Simulation summary

compound & space group & system & functional & remark & result \\
\hline
tetragonal SiS2 & I-42d & - & r2SCAN & - & calculated bandgap energy 3.54 eV \\
trigonal Sr2TeI2 & #164 & - & vdW-DF-cx & without LO-TO splitting & highest Γ-point phonon frequency 157 cm⁻¹ \\
rhombohedral Fe2Mn2Al & #166 & - & PBEsol+DMFT & - & largest long-lived d-shell local moment in the paramagnetic state 2.897 μ_B; largest unscreened (instantaneous) d-shell local moment 3.241 μ_B \\
tetragonal IrCu & #141 & keeping the IrRh lattice & r2SCAN & - & phonon resistivity ρ_ph perpendicular to c at room temperature 25.37 μΩ·cm; 300 K lattice-scattering resistivity along c 34.97 μΩ·cm; e-ph coupling constant 0.434; mean free path of electrons at room temperature 4.006 nm \\